Calculated properties

Crystal	Space group	Method	Result
Sr₃Ni₂O₅F₂	#139	r2SCAN	D_calc 5.28 g/cm3; formation energy ΔEcp relative to the most competing phases 89 meV/atom; cohesion energy 5.04 eV per atom; electronic DOS g(EF) 0.13 per eV per atom
argyrodite Li₆O(PO₄)Cl	-	r2SCAN	D_calc 2.26 g/cm3; formation energy ΔEcp relative to the most competing phases 5 meV/atom; cohesion energy 4.54 eV per atom